DFT results

Within hybrid DFT (HSE06), Sc on Hf's site next to Si on Hf's site in monoclinic HfO2 in P21/c (charge 0, spin 1/2, about C1 symmetry, nucleus: Hf with 7 O at 2.05 to 2.24 Å, 3.1 Å from the atom with the most spin) (remark: a lower, rearranged state exists; the isotropic part lacks core polarization) is found to have an A_iso(¹⁷⁷Hf) of -8.85 MHz and a dipolar ¹⁷⁷Hf hyperfine coupling constant T (A∥ = a_iso + 2T) of -0.43 MHz.